Computed values

Within scalar-relativistic r²SCAN, a two-atom system of uncharged Te and Re in free space (lowest state found, V(r)/(Z_1Z_2e²/4πε_0r)) (remark: not checked against measurements) is found to have a ratio of the interatomic potential to the unscreened nuclear Coulomb repulsion at 0.4 Å of 0.0601, a ratio of the interatomic potential to the unscreened nuclear Coulomb repulsion at 0.45 Å of 0.0468, a ratio of the interatomic potential to the unscreened nuclear Coulomb repulsion at 0.5 Å of 0.0372, a ratio of the interatomic potential to the unscreened nuclear Coulomb repulsion at 0.6 Å of 0.0246, a ratio of the interatomic potential to the unscreened nuclear Coulomb repulsion at 0.7 Å of 0.0164 and a ratio of the interatomic potential to the unscreened nuclear Coulomb repulsion at 0.8 Å of 0.0111.
Within scalar-relativistic r²SCAN, a two-atom system of uncharged Zr and Au in free space (lowest state found, V(r)/(Z_1Z_2e²/4πε_0r)) (remark: not checked against measurements) is found to have a ratio of the interatomic potential to the unscreened nuclear Coulomb repulsion at 0.8 Å of 0.0120, a ratio of the interatomic potential to the unscreened nuclear Coulomb repulsion at 0.9 Å of 0.00814 and a ratio of the interatomic potential to the unscreened nuclear Coulomb repulsion at 1 Å of 0.00555.
Within scalar-relativistic r²SCAN, an isolated pair of neutral Li and Pd atoms (lowest electronic state found, the interaction energy over the bare nuclei's repulsion) (remark: not checked against measurements) is found to have a ratio of the interatomic potential to the unscreened nuclear Coulomb repulsion at 0.8 Å of 0.0249, a ratio of the interatomic potential to the unscreened nuclear Coulomb repulsion at 0.9 Å of 0.0170, a ratio of the interatomic potential to the unscreened nuclear Coulomb repulsion at 1 Å of 0.0114, a ratio of the interatomic potential to the unscreened nuclear Coulomb repulsion at 1.1 Å of 0.00749, a ratio of the interatomic potential to the unscreened nuclear Coulomb repulsion at 1.2 Å of 0.00482 and a ratio of the interatomic potential to the unscreened nuclear Coulomb repulsion at 1.3 Å of 0.00298.
Within scalar-relativistic r²SCAN, a two-atom system of uncharged I and W in free space (lowest state found, V(r)/(Z_1Z_2e²/4πε_0r)) (remark: not checked against measurements) is found to have a ratio of the interatomic potential to the unscreened nuclear Coulomb repulsion at 0.4 Å of 0.0598, a ratio of the interatomic potential to the unscreened nuclear Coulomb repulsion at 0.45 Å of 0.0466, a ratio of the interatomic potential to the unscreened nuclear Coulomb repulsion at 0.5 Å of 0.0370, a ratio of the interatomic potential to the unscreened nuclear Coulomb repulsion at 0.6 Å of 0.0244, a ratio of the interatomic potential to the unscreened nuclear Coulomb repulsion at 0.7 Å of 0.0163 and a ratio of the interatomic potential to the unscreened nuclear Coulomb repulsion at 0.8 Å of 0.0111.
a two-atom system of uncharged Rb and Sr in free space (lowest state found, V(r)/(Z_1Z_2e²/4πε_0r)) was studied in scalar-relativistic r²SCAN (remark: not checked against measurements), where its ratio of the interatomic potential to the unscreened nuclear Coulomb repulsion at 0.7 Å equals 0.0244, its ratio of the interatomic potential to the unscreened nuclear Coulomb repulsion at 0.8 Å equals 0.0177, its ratio of the interatomic potential to the unscreened nuclear Coulomb repulsion at 0.9 Å equals 0.0132, its ratio of the interatomic potential to the unscreened nuclear Coulomb repulsion at 1 Å equals 0.0100, its ratio of the interatomic potential to the unscreened nuclear Coulomb repulsion at 1.1 Å equals 0.00768 and its ratio of the interatomic potential to the unscreened nuclear Coulomb repulsion at 1.2 Å equals 0.00591.
a two-atom system of uncharged S and Os in free space (lowest state found, V(r)/(Z_1Z_2e²/4πε_0r)) was studied in scalar-relativistic r²SCAN (remark: not checked against measurements; lacks spin-orbit coupling, which matters here), where its ratio of the interatomic potential to the unscreened nuclear Coulomb repulsion at 1.6 Å equals 0.000142, its ratio of the interatomic potential to the unscreened nuclear Coulomb repulsion at 1.8 Å equals -0.000328 and its ratio of the interatomic potential to the unscreened nuclear Coulomb repulsion at 2 Å equals -0.000526.
an isolated pair of neutral S and As atoms (lowest electronic state found, the interaction energy over the bare nuclei's repulsion) was studied in scalar-relativistic r²SCAN (remark: not checked against measurements), where its ratio of the interatomic potential to the unscreened nuclear Coulomb repulsion at 0.5 Å equals 0.0692, its ratio of the interatomic potential to the unscreened nuclear Coulomb repulsion at 0.6 Å equals 0.0458, its ratio of the interatomic potential to the unscreened nuclear Coulomb repulsion at 0.7 Å equals 0.0308, its ratio of the interatomic potential to the unscreened nuclear Coulomb repulsion at 0.8 Å equals 0.0217, its ratio of the interatomic potential to the unscreened nuclear Coulomb repulsion at 0.9 Å equals 0.0158 and its ratio of the interatomic potential to the unscreened nuclear Coulomb repulsion at 1 Å equals 0.0115.
Within scalar-relativistic r²SCAN, an isolated pair of neutral Ne and Lu atoms (lowest electronic state found, the interaction energy over the bare nuclei's repulsion) (remark: not checked against measurements) is found to have a ratio of the interatomic potential to the unscreened nuclear Coulomb repulsion at 0.6 Å of 0.0330, a ratio of the interatomic potential to the unscreened nuclear Coulomb repulsion at 0.7 Å of 0.0217, a ratio of the interatomic potential to the unscreened nuclear Coulomb repulsion at 0.8 Å of 0.0146, a ratio of the interatomic potential to the unscreened nuclear Coulomb repulsion at 0.9 Å of 0.0102, a ratio of the interatomic potential to the unscreened nuclear Coulomb repulsion at 1 Å of 0.00731 and a ratio of the interatomic potential to the unscreened nuclear Coulomb repulsion at 1.1 Å of 0.00526.
Within scalar-relativistic r²SCAN, an isolated pair of neutral Na and Ta atoms (lowest electronic state found, the interaction energy over the bare nuclei's repulsion) (remark: not checked against measurements; lacks spin-orbit coupling, which matters here) is found to have a ratio of the interatomic potential to the unscreened nuclear Coulomb repulsion at 2.6 Å of -0.000118.
Within scalar-relativistic r²SCAN, an isolated pair of neutral Ti and Ba atoms (lowest electronic state found, the interaction energy over the bare nuclei's repulsion) (remark: not checked against measurements; r2SCAN's free Ti atom has a configuration that isn't the lowest in CCSD(T)) is found to have a ratio of the interatomic potential to the unscreened nuclear Coulomb repulsion at 1.6 Å of 0.00136, a ratio of the interatomic potential to the unscreened nuclear Coulomb repulsion at 1.8 Å of 0.000619, a ratio of the interatomic potential to the unscreened nuclear Coulomb repulsion at 2 Å of 0.000232, a ratio of the interatomic potential to the unscreened nuclear Coulomb repulsion at 2.2 Å of 1.62e-05, a ratio of the interatomic potential to the unscreened nuclear Coulomb repulsion at 2.4 Å of -9.37e-05 and a ratio of the interatomic potential to the unscreened nuclear Coulomb repulsion at 2.6 Å of -0.000151.
a two-atom system of uncharged Al and Bi in free space (lowest state found, V(r)/(Z_1Z_2e²/4πε_0r)) was studied in scalar-relativistic r²SCAN (remark: not checked against measurements), where its ratio of the interatomic potential to the unscreened nuclear Coulomb repulsion at 0.6 Å equals 0.0354, its ratio of the interatomic potential to the unscreened nuclear Coulomb repulsion at 0.7 Å equals 0.0251, its ratio of the interatomic potential to the unscreened nuclear Coulomb repulsion at 0.8 Å equals 0.0178 and its ratio of the interatomic potential to the unscreened nuclear Coulomb repulsion at 0.9 Å equals 0.0125.
Within scalar-relativistic r²SCAN, a two-atom system of uncharged Ru and Cd in free space (lowest state found, V(r)/(Z_1Z_2e²/4πε_0r)) (remark: not checked against measurements) is found to have a ratio of the interatomic potential to the unscreened nuclear Coulomb repulsion at 0.35 Å of 0.0962, a ratio of the interatomic potential to the unscreened nuclear Coulomb repulsion at 0.4 Å of 0.0753, a ratio of the interatomic potential to the unscreened nuclear Coulomb repulsion at 0.45 Å of 0.0606, a ratio of the interatomic potential to the unscreened nuclear Coulomb repulsion at 0.5 Å of 0.0498, a ratio of the interatomic potential to the unscreened nuclear Coulomb repulsion at 0.6 Å of 0.0342 and a ratio of the interatomic potential to the unscreened nuclear Coulomb repulsion at 0.7 Å of 0.0230.
an isolated pair of neutral Sr and Ag atoms (lowest electronic state found, the interaction energy over the bare nuclei's repulsion) was studied in scalar-relativistic r²SCAN (remark: not checked against measurements), where its ratio of the interatomic potential to the unscreened nuclear Coulomb repulsion at 0.3 Å equals 0.124, its ratio of the interatomic potential to the unscreened nuclear Coulomb repulsion at 0.35 Å equals 0.0985, its ratio of the interatomic potential to the unscreened nuclear Coulomb repulsion at 0.4 Å equals 0.0796, its ratio of the interatomic potential to the unscreened nuclear Coulomb repulsion at 0.45 Å equals 0.0630, its ratio of the interatomic potential to the unscreened nuclear Coulomb repulsion at 0.5 Å equals 0.0507 and its ratio of the interatomic potential to the unscreened nuclear Coulomb repulsion at 0.6 Å equals 0.0345.
a two-atom system of uncharged Al and Si in free space (lowest state found, V(r)/(Z_1Z_2e²/4πε_0r)) was studied in scalar-relativistic r²SCAN (remark: not checked against measurements), where its ratio of the interatomic potential to the unscreened nuclear Coulomb repulsion at 0.9 Å equals 0.0247, its ratio of the interatomic potential to the unscreened nuclear Coulomb repulsion at 1 Å equals 0.0187, its ratio of the interatomic potential to the unscreened nuclear Coulomb repulsion at 1.1 Å equals 0.0144, its ratio of the interatomic potential to the unscreened nuclear Coulomb repulsion at 1.2 Å equals 0.0111, its ratio of the interatomic potential to the unscreened nuclear Coulomb repulsion at 1.3 Å equals 0.00847 and its ratio of the interatomic potential to the unscreened nuclear Coulomb repulsion at 1.4 Å equals 0.00610.
Within scalar-relativistic r²SCAN, an isolated pair of neutral Kr and Rb atoms (lowest electronic state found, the interaction energy over the bare nuclei's repulsion) (remark: not checked against measurements) is found to have a ratio of the interatomic potential to the unscreened nuclear Coulomb repulsion at 2.2 Å of 0.000483, a ratio of the interatomic potential to the unscreened nuclear Coulomb repulsion at 2.4 Å of 0.000275, a ratio of the interatomic potential to the unscreened nuclear Coulomb repulsion at 2.6 Å of 0.000153, a ratio of the interatomic potential to the unscreened nuclear Coulomb repulsion at 2.8 Å of 8.46e-05, a ratio of the interatomic potential to the unscreened nuclear Coulomb repulsion at 3 Å of 4.68e-05 and a ratio of the interatomic potential to the unscreened nuclear Coulomb repulsion at 3.25 Å of 2.31e-05.
Within scalar-relativistic r²SCAN, a two-atom system of uncharged Pd and Hf in free space (lowest state found, V(r)/(Z_1Z_2e²/4πε_0r)) (remark: not checked against measurements) is found to have a ratio of the interatomic potential to the unscreened nuclear Coulomb repulsion at 0.8 Å of 0.0107, a ratio of the interatomic potential to the unscreened nuclear Coulomb repulsion at 0.9 Å of 0.00705 and a ratio of the interatomic potential to the unscreened nuclear Coulomb repulsion at 1 Å of 0.00468.